Compound; Space group; Theory; Remark; Result
HgBa₃N₂O; P4/mmm; OFR2; doubtful: it includes the strain energy of another functional's geometry; formation energy from the elements -1.1 eV/atom
Cu3BiS4; I-42m; DFT (PBEsol); -; density of states within about 0.2 eV of the Fermi energy 0.616 states/eV per atom